Calculated properties

crystal  system  theory  result
second transition state in the aqueous cleavage of the Si-Si bond of Si(OH)3-Si(SiH3)2GeH3 (a cluster model of SiGe) by F⁻  3 further explicit waters, etchant at 1 mol/L, associative path; at this point: Si-Si breaks  ωB97M-V/SMD//B3LYP-D4  Wiberg bond index (WBI) for the Si-Si bond to the departing group 0.36; partial charge on the central Si from IAO population analysis 1.84 e; net atomic charge of the leaving Si from IAO population analysis -0.47 e
second intermediate (Int2) in aqueous NH2O⁻ cleavage of the Si-Si bond in the Si(SiH3)2F-SiH3 silicon cluster model  3 further explicit waters, etchant at 1 mol/L, associative path; at this point: adduct  ωB97M-V/SMD//B3LYP-D4  Wiberg bond index (WBI) for the Si-Si bond to the departing group 0.80; partial charge on the central Si from IAO population analysis 0.91 e; net atomic charge of the leaving Si from IAO population analysis 0.18 e
third transition state in the aqueous cleavage of the Si-Si bond of SiH(NH2)2-SiH3 (a cluster model of silicon-rich nitride) by HF  3 further explicit waters, etchant at 1 mol/L, associative path; at this point: Si-O forms  ωB97M-V/SMD//B3LYP-D4  Wiberg bond index (WBI) for the Si-Si bond to the departing group 0.94; partial charge on the central Si from IAO population analysis 1.19 e; net atomic charge of the leaving Si from IAO population analysis 0.34 e; Wiberg bond index of the forming Si–O bond 0.10
INT1 for the aqueous HF2⁻ cleavage of Si-Si in SiH(SiH3)2-SiH3 (cluster model of silicon)  6 further explicit waters, etchant at 1 mol/L, associative path; at this point: adduct  ωB97M-V/SMD//B3LYP-D4  Wiberg bond index (WBI) for the Si-Si bond to the departing group 0.78; partial charge on the central Si from IAO population analysis 0.37 e; net atomic charge of the leaving Si from IAO population analysis 0.16 e; Si–F Wiberg index for the newly created bond 0.28
first intermediate in the aqueous cleavage of the Si-Si bond of SiF3-Si(SiH3)(GeH3)2 (a cluster model of SiGe) by F⁻  3 further explicit waters, etchant at 1 mol/L, associative path; at this point: adduct  ωB97M-V/SMD//B3LYP-D4  Wiberg bond index (WBI) for the Si-Si bond to the departing group 0.86; partial charge on the central Si from IAO population analysis 1.73 e; net atomic charge of the leaving Si from IAO population analysis -0.20 e
intermediate in the aqueous oxidation of the Si-Si bond of SiH2-SiH2 in the ring SiH2(SiH2)4 (a cluster model of amorphous silicon) by H2O2  3 further explicit waters, etchant at 1 mol/L, multistep oxidation; at this point: adduct  ωB97M-V/SMD//B3LYP-D4  Wiberg bond index (WBI) for the Si-Si bond to the departing group 0.95; partial charge on the central Si from IAO population analysis 0.35 e; net atomic charge of the leaving Si from IAO population analysis 0.18 e; Si–O Wiberg index for the newly created bond 0.27
first transition state in the aqueous cleavage of the Si-Si bond of Si(SiH3)3-SiH3 (a cluster model of silicon) by OH⁻ with N(CH3)4⁺  3 further explicit waters, etchant at 1 mol/L, its parts already together, associative path; at this point: Si-O forms  ωB97M-V/SMD//B3LYP-D4  Wiberg bond index (WBI) for the Si-Si bond to the departing group 0.96; partial charge on the central Si from IAO population analysis 0.09 e; net atomic charge of the leaving Si from IAO population analysis 0.39 e; Wiberg bond index of the forming Si–O bond 0.23
second transition state in the aqueous cleavage of the Si-Si bond of SiH3-SiH3 (a cluster model of silicon) by HF2⁻  no further explicit waters, etchant at 1 mol/L, associative path; at this point: Si-Si breaks and H transfer  ωB97M-V/SMD//B3LYP-D4  Wiberg bond index (WBI) for the Si-Si bond to the departing group 0.70; partial charge on the central Si from IAO population analysis 0.77 e; net atomic charge of the leaving Si from IAO population analysis 0.06 e
first intermediate in the aqueous cleavage of the Si-Si bond of SiHF2-SiH3 (a cluster model of silicon) by water (helped by NH3)  3 further explicit waters, etchant at 1 mol/L, associative path; at this point: adduct  ωB97M-V/SMD//B3LYP-D4  Wiberg bond index (WBI) for the Si-Si bond to the departing group 0.91; partial charge on the central Si from IAO population analysis 1.31 e; net atomic charge of the leaving Si from IAO population analysis 0.27 e; Si–O Wiberg index for the newly created bond 0.68